First-principles data

- indium antimonate (InSbO₄) [I4̄]: revTPSS (remark: doubtful: it includes the strain energy of another functional's geometry) formation enthalpy -1.2 eV atom⁻¹
- GaAuNi₂ [P4/mmm]: HSE06 formation enthalpy -0.2 eV atom⁻¹
- Ba₃SiSe₂S₂O [Cm]: r2SCAN+D3(BJ)-ATM formation enthalpy -2.2 eV atom⁻¹
- Ni₂MgB₂ [I4/mmm]: TM formation enthalpy -0.2 eV atom⁻¹
- SnHf₂ [Cmmm]: SevenNet-0 (machine-learned potential) formation enthalpy -0.3 eV atom⁻¹
- ordered K₀.₂₅Rb₀.₇₅HPo [Imm2]: LDA formation enthalpy -0.5 eV atom⁻¹
- Mn₃Ti₅Ge₄ [C2/m]: mBEEF (remark: doubtful: it includes the strain energy of another functional's geometry) formation enthalpy -0.5 eV atom⁻¹
- ordered K₀.₅Na₀.₅TlO [Cm]: PBEsol formation enthalpy -1.0 eV atom⁻¹
- TiZrGe [P6̄2m]: r²SCAN formation enthalpy -0.8 eV atom⁻¹
- Ta2PdSi2 [Immm]: LDA formation enthalpy -0.6 eV atom⁻¹
- ordered Si₀.₁₂₅Ge₀.₈₇₅ [Pmm2]: PBEsol formation enthalpy 0.0 eV atom⁻¹
- AlRh₂Ta [P4/mmm]: HSE06 (remark: doubtful: it includes the strain energy of another functional's geometry) formation enthalpy -1.0 eV atom⁻¹
- InCuSc [P6₃/mmc]: PBEsol formation enthalpy -0.4 eV atom⁻¹
- CaAgGaAl2 [I4mm]: HSE06 formation enthalpy -0.4 eV atom⁻¹
- Ti₆O [Cmmm]: revTPSS formation enthalpy -0.8 eV atom⁻¹
- Ag₂ScY [P4/mmm]: LDA formation enthalpy -0.3 eV atom⁻¹